Simulation summary

an O vacancy with extra NH, near the a-Al2O3/a-InGa3Zn2O8 interface (0.3 Å from interface 1 on the amorphous InGa3Zn2O8 side) was studied in HSE06 hybrid DFT (remark: one site in one model; the glass itself may hold the carrier; the passivant doesn't stay bonded at the defect; this method missed its lab check), where its transition level above valence band of amorphous InGa3Zn2O8 (+2/+1) equals 0.67 eV.

Within r2SCAN meta-GGA, substitutional W on an Ga site with added H near the amorphous HfO2/amorphous InGa3Zn2O8 interface (1.5 Å from interface 1 on the amorphous InGa3Zn2O8 side) (remark: one site in one model; one charge is only metastable; the glass itself may hold the carrier; includes a wider rearrangement of the stack; the same calculation in HSE06 missed its lab check) is found to have a transition level above valence band of amorphous InGa3Zn2O8 (+3/+1) of 2.14 eV and a transition level above valence band of amorphous InGa3Zn2O8 (+2/+1) of 2.63 eV.